DFT results

[r²SCAN ΔSCF on r²SCAN+rVV10 geometries] dehydrated amorphous SiO₂ with strained, exposed Si sites and 1.4 free OH/nm², O atom (in CO2; bonded to C, and to Si of the surface) of reacted CO2 (inserted into a surface Si-O bond), coverage 0.69 per nm² (remark: its lab check passed, but had no case like this; one small patch, and a learned potential made the glass; the surface is metastable, as it has a lower form; other products may be lower): O 1s XPS binding energy referred to the vacuum level of the surface before adsorption and calibrated to a single measured peak = 539.00 eV, O 1s core-level shift with respect to the substrate line = 0.83 eV, initial-state O 1s chemical shift referenced to the substrate signal = 0.61 eV, final-state relaxation term in BE(O 1s) − BE(substrate O 1s) = 0.22 eV
[DLPNO-CCSD(T)/CBS//B3LYP-D4 plus ωB97M-V/SMD solvation with no outer waters] the aqueous equilibrium [HfF4(OH)2]²⁻ + HF ⇌ [HfF5(OH)]²⁻ + H2O (remark: not checked against measurements, and ωB97M-V/SMD's mean absolute error on binding constants is 8.1 log units): common logarithm of the reaction equilibrium constant at 25 °C = 11.7
[r²SCAN+rVV10] SiPh(OMe)3 adsorbed on Si(100)-(2×1), with one H on each dimer atom, coverage 0.42 per nm², intact: surface preparation energy (distortion to the adsorption geometry) = 0.01 eV, energy cost of distorting the adsorbate from its free geometry to its adsorbed geometry = 0.05 eV, interaction energy of adsorbate and substrate frozen in their adsorbed geometries = -0.57 eV, non-local dispersion part of the adsorption energy = -0.43 eV
[ωB97M-V//PBE0-D3(BJ)] gas-phase reaction RuI3 + SiH4 → RuHI2 + SiH3I (remark: not checked against measurements): ΔrH(298 K) = -11.6 kJ mol⁻¹, Gibbs free energy of reaction at 298 K and 1 bar = -17 kJ mol⁻¹, Gibbs free energy of reaction at 500 K and 1 bar = -21 kJ mol⁻¹, Gibbs free energy of reaction at 700 K and 1 bar = -27 kJ mol⁻¹
[optB88-vdW//rev-vdW-DF2] CH3N(CH)CH2CH2N(CH3)CH3 adsorbed on Al/Ni-terminated NiAl(110) (remark: the same calculation in rev-vdW-DF2 missed its lab check): formation energy E_f with respect to gaseous CH₄, NH₃ and H₂ = 5.37 eV
[r²SCAN+rVV10] polar o-phase (Pca21) HfO₂ (011) film with 8 layers of metal ions and vacuum on both sides, polar axis c, at +1.5% biaxial strain, with 1 × (OH⁻ added on the positive face and H⁺ added on the negative face) per 38 Å² cell (remark: not checked against measurements): (d_7,8 − d_bulk)/d_bulk for cation planes numbered from the +P face = -11.4 %
[PBEsol] Mo [Im-3m], step along [1-10] on the (110) surface, unreconstructed, one layer high, from the vicinal (7 7 -2) surface with terraces 10.9 Å wide, for the Mo atom with 13 neighbours within 3.25 Å: outward displacement from the bulk position normal to the vicinal surface = 0.06 angstrom, mean bond-length relaxation (d − d_bulk)/d_bulk = -0.9 %, mean energy of the filled d states (EF set to zero) = -2.68 eV
[scalar-relativistic r²SCAN] pair of neutral H and Ru atoms in vacuum, lowest electronic state found, the interaction energy over the bare nuclei's repulsion (remark: not checked against measurements): screening function of the repulsive pair potential at 0.25 Å = 0.229, screening function of the repulsive pair potential at 0.3 Å = 0.190, screening function of the repulsive pair potential at 0.35 Å = 0.158, screening function of the repulsive pair potential at 0.4 Å = 0.129, screening function of the repulsive pair potential at 0.45 Å = 0.105, screening function of the repulsive pair potential at 0.5 Å = 0.0855
[LAK] triclinic HgK [P1̄, #2], r2SCAN structure, axes a < b < c: Fermi velocity averaged over the Fermi surface = 5.39 ×10⁵ m/s
[ωB97M-V//ωB97X-D3(BJ)] gaseous AlF3(py), name: trifluoro(pyridine)aluminium (remark: not checked against measurements): ionization energy without geometry relaxation = 10.98 eV, adiabatic ionization energy = 10.56 eV, vertical electron affinity EA_v = 0.64 eV, EA (adiabatic) = 1.14 eV, vertical detachment energy of the anion = 1.46 eV
[r²SCAN+rVV10] hydrogen-free a-SiOC containing 9 at.% carbon (Si₄₂C₁₀O₆₄ cell), reaction Si-C + H2 → Si-H + H-C of one molecule with one Si-C bond, at one 1.89 Å bond picked as typical, with the attacked Si bonded to 3 O and 1 C, and the leaving C to 4 Si at angles of 107°, 114° and 117° to the bond, with the molecule beside it, before it reacts (remark: the glass is a bond-switching model): net charge on the attacked Si by Bader partitioning = 3.14 e, leaving C Bader charge = -2.74 e, Bader charge on the attacking H atom of the molecule = -0.01 e, partial charge (Bader) on the transferred H = 0.02 e
[ωB97X-D3(BJ)] gaseous InMe3(NHMe2)⁻, doublet, in loosely held pieces, anion of: (dimethylamine)trimethylindium (remark: the ion is at best metastable): E_ZPE = 5.386 eV
[TASK on r²SCAN geometries] heavily aluminum-doped 3C-SiC (F-43m, doping concentration 3.0×10²¹ cm⁻³, 6.25% C-site substitution), periodic array of neutral dopants, at the undoped r2SCAN lattice, no spin-orbit coupling (remark: not checked against measurements; its carriers are neither clearly free nor bound; the valence band edge is ill-defined): calculated mean energy of the second-lowest minority-spin impurity band in the gap (above the valence band edge) = 1.44 eV, calculated bottom of the second-lowest minority-spin impurity band in the gap (above the valence band edge) = 1.04 eV, calculated top of the second-lowest minority-spin impurity band in the gap (above the valence band edge) = 1.82 eV, filling of the second-lowest minority-spin impurity band in the gap = 53 %, share on Al of the second-lowest minority-spin impurity band in the gap = 20 %, projection of the second-lowest minority-spin in-gap impurity band onto the atoms adjacent to Al = 30 %
[ωB97M-V//ωB97X-D3(BJ)] loss of CO from gas-phase Pd(CO)₃⁺ to form Pd(CO)₂⁺ (remark: not checked against measurements; far from the other functionals): reaction energy for dissociation at 0 K = 0.69 eV
[RPBE//rev-vdW-DF2] adlayer of NH on Al-terminated γ-TiAl(110), 1.37 nm² cell (remark: not checked against measurements; the surface itself rearranges; lies above a mixture of thinner and denser layers in rev-vdW-DF2): mean energy of formation per adsorbate from NH₃(g) and H₂(g) at 11.0 per nm² = -0.35 eV
[rev-vdW-DF2//r²SCAN+rVV10] a-Al₂O₃ (7.2 OH/nm²), MoO2Cl2 adsorbed on a full inhibitor layer of CF3COOH (bound by CF3COOH + OH* → C2O2F3* + H2O; 3.6 per nm²), less one molecule per cell,, 1.11 nm² cell (remark: not checked against measurements; one patch of a glass that a learned potential made; the slab has a lower form): molecular ΔE_ads (negative for binding) = -0.92 eV
[RPBE on rescaled r²SCAN geometries] cubic ZrN [Fm3̄m, #225], free-standing (111) slab, 1.19 nm thick,, 9 atomic layers, both faces Zr-terminated, 300 K, current along [1-21] (remark: not checked against measurements): conductance per unit width in the ballistic limit (Fermi energy shifted by -0.2 eV) = 10.2 G₀/nm, conductance per unit width in the ballistic limit (Fermi energy shifted by -0.1 eV) = 9.54 G₀/nm, conductance per unit width in the ballistic limit (Fermi energy shifted by +0.1 eV) = 8.92 G₀/nm, conductance per unit width in the ballistic limit (Fermi energy shifted by +0.2 eV) = 9.55 G₀/nm
[RPBE] orthorhombic NiSi [Pnma, #62], substitutional molybdenum on the silicon site (MoSi) (remark: not checked against measurements): formation energy above that of the most favorable Mo site, at the Ni-rich extreme where the formation energy of a native defect falls to zero = 0.26 eV, formation energy above that of the most favorable Mo site, at the Si-rich extreme where the formation energy of a native defect falls to zero = 4.01 eV, relative formation energy of Mo (most stable site = 0) at chemical potentials midway between the two limits = 2.14 eV
[RPBE on rescaled r²SCAN geometries] tetragonal Al₃Nb [I4/mmm, #139], neutral aluminum monovacancy (VAl), the lowest of the inequivalent Al sites, removed Al referred to the pure element (remark: not checked against measurements): E_f = 2.07 eV
[r2SCAN] interstitial H near SiO₂ on the (0001) and (000-1) faces of 4H-SiC, 2.0 Å into the amorphous SiO2 from interface 2, the C face, (000-1), of 4H-SiC against SiO2, bonded to 1 O at charge +1, bonded to 1 C at charge -1, Fermi level at the VBM of 4H-SiC, against H2 molecules (remark: one site in one model; not checked against measurements): formation energy of the +1 charge state = -0.36 eV
[rev-vdW-DF2] bare Cu(111), band of the bend of CH bonded to two C (mixed with the C-C stretch of CH bonded to two C; the highest in wavenumber of 8 such; 2 modes per cell) at the reacting site after the step aniline → NHPh* + H* (aniline dissociates at a bond to H), 0.9 nm² cell (remark: such values missed their lab check in r2SCAN+rVV10; the product may have lower forms): harmonic vibrational frequency (intensity-weighted average) = 1445 cm⁻¹
[LAK on r²SCAN geometries] a-In-Zn-O (cation ratio In:Zn = 1:5), In atom (neighbours O at 2.09, 2.10, 2.14, 2.20 and 2.57 Å; nearest metal Zn at 2.95 Å; 2.24 Å from the defect) at an O vacancy (charge +1; the missing O was bonded to 3 In; nearest metals In at 2.0 Å, In at 2.0 Å, In at 2.2 Å, Zn at 3.2 Å and Zn at 3.2 Å) (remark: not checked against measurements; a learned potential made the glass; it may ionize in a larger cell; the isotropic part lacks core polarization; this form is never the stable one in HSE06): a_iso(¹¹⁵In) = 372 MHz, ¹¹⁵In hyperfine interaction along the principal axis of weakest coupling = 338 MHz, ¹¹⁵In hyperfine interaction along the principal axis of second-strongest coupling = 345 MHz, ¹¹⁵In hyperfine coupling tensor principal component (largest in magnitude) = 434 MHz
[r2SCAN] a-In–Ga–Zn–O with cation ratio In:Ga:Zn = 1:3:2, O atom (bonded to 2 Ga and 1 Zn; to 2 Ga and 2 Zn without the defect; 2.68 Å from the defect) at interstitial H (charge -1; as H on metal; nearest metals Ga at 1.6 Å, Zn at 2.0 Å, Ga at 2.6 Å, Ga at 2.9 Å and Ga at 3.0 Å) (remark: such values missed their lab check; a learned potential made the glass; usually not the lowest form at this charge): ¹⁷O quadrupole coupling C_Q (eQV_zz/h) = 4.15 MHz, ηQ = 0.79
[rev-vdW-DF2] Si₂H₆/Rh(111) with 1.9 acac nm⁻² preadsorbed, 1.57 nm² cell, acac: acetylacetonate (remark: an adsorbed state may be short-lived; only a state on top of the layer, and a chemisorbed one may have been missed; it may split as it lands): d_max(Si-H) within the adsorbate = 1.50 angstrom, intra-adsorbate Si–Si bond length = 2.35 angstrom
[a mean-field microkinetic model on r²SCAN+rVV10//rev-vdW-DF2 (worse than guessing on published processes)] thermal ALD of MoSi₂ on the Si-terminated (112) face of MoSi₂ in its tetragonal structure (MoF₅ pulse then SiH₃Cl pulse), doses: 10 Pa for 2 s then 100 Pa for 10 s, with 5 s purges (remark: this model missed its lab check; growth from the precursor alone may be false; saturation is unsure, as dense layers rebuild the surface; unlimited, CVD-like growth from an endless supply of gas, off the film's composition; the outcome rests on a by-product's vapour pressure, which is very unsure): net GPC (Mo, 200 °C) = 11 atoms/nm², net GPC (Si, 200 °C) = 0.00 atoms/nm²
[r²SCAN+rVV10 on r²SCAN geometries] an extra Ir atom in amorphous HfSiO4, charge +3, Fermi level at mid-gap, mean over cells' lowest sites (remark: not checked against measurements; a learned potential made the glass): solution energy relative to bulk Ir = 5.33 eV, E_sol (ref. free Ir atom) = -2.25 eV
[RPBE//rev-vdW-DF2] splitting of CH₃NC(CH₃)(O)NCH₃* into co-products CH₃NC(CH₃)O* and CH₃N* on the (111) face of iridium: activation barrier relative to the adsorbed reactant = 0.29 eV
[G0W0@r²SCAN + r²SCAN relaxation energies] CuAu-ordered AlGaAs₂ [P4̄m2, #115], substitutional bismuth on the gallium site (BiGa), an ordered alloy (remark: spin-orbit coupling matters here, and is left out; a charge may not be stable; not converged with the cell's size; not checked against measurements): trap level Et − Ev (2+/+) = 0.40 eV
[one-shot HSE06 on r²SCAN+rVV10 orbitals and geometries] freestanding (001)-oriented monoclinic Hf₀.₅Zr₀.₅O₂ (P21/c) thin film with a thickness of 2 cation layers, Hf and Zr in alternate planes, with 2 H2O taken up on each face per 27 Å² cell (remark: this method missed its lab check; sensitive to the arrangement of H; the k-mesh can miss a band edge): depth of the bulk valence band maximum below the higher of the two surface vacuum levels = 7.18 eV, ionisation energy from the bulk band edge (face with the lower vacuum level) = 6.94 eV
[HSE06] zinc-blende SiGe, substitutional silver on the silicon site (AgSi), an ordered alloy, in its lowest form at each charge (remark: the spin is unsure; not checked against measurements): formation energy relative to the unstrained crystal at -1.5% hydrostatic volume strain, charge -1, Fermi energy at the valence band edge = 58 meV, formation energy relative to the unstrained crystal at +1.5% hydrostatic volume strain, charge -1, Fermi energy at the valence band edge = -60 meV, formation energy shift for q = -1 at EF = EV under -2% in-plane biaxial strain on (001), energetically preferred orientation = -182 meV, formation energy shift for q = -1 at EF = EV under +2% in-plane biaxial strain on (001), energetically preferred orientation = -364 meV, formation enthalpy change of the defect in charge state -1 with uniaxial loading along [110] to -1% strain, preferred orientation, Fermi energy at the valence-band edge = -77 meV, formation enthalpy change of the defect in charge state -1 with uniaxial loading along [110] to +1% strain, preferred orientation, Fermi energy at the valence-band edge = -128 meV
[RPBE + defect scattering theory] Ni2Al3 [P-3m1], off-center F on Al's site, the 2d Al site (remark: not checked against measurements): direction-averaged residual resistivity per atomic percent in the dilute limit = 26.5 μΩ cm per at.%
[r2SCAN] low-density a-InGaZnO₄ model with ρ = 5.24 g·cm⁻³, O atom (bonded to 2 Ga and 1 Zn; 2.50 Å from the defect) at interstitial H (charge -1; as H on metal; nearest metals Ga at 1.6 Å, Zn at 1.8 Å, Ga at 3.0 Å, Zn at 3.2 Å and Ga at 3.3 Å) (remark: not checked against measurements; a learned potential made the glass; usually not the lowest form at this charge; without the cell's charged background, about 0.2 eV higher per unit of positive charge; with the core hole its sign may differ): initial-state contribution to the O 1s binding energy shift from the average over O atoms in the defect-free film = 0.18 eV, initial-state O 1s core-level binding energy shift relative to the same atom in the defect-free structure = 0.14 eV